formula; case; method; remark; vacancy-hop activation energy relative to Ru self-diffusion (migration barrier difference minus binding energy) [eV]
V on Ru's site in amorphous Ru80P20; mean over sites; RPBE on r2SCAN geometries; "the same calculation in r2SCAN missed its lab check; a learned potential made the glass; sites were chosen for an easy hop of the host's atom"; -0.23